Computed values

low-density amorphous structure of InGaZnO₄ at 5.24 grams per cubic centimetre, Zn atom (bonded to 4 O at 1.93 to 2.10 Å), defect-free, quenched sample 7
functional: r2SCAN with semicore states
remark: such values missed their lab check; a learned potential made the glass
⁶⁷Zn quadrupole coupling C_Q (eQV_zz/h): 21.4 MHz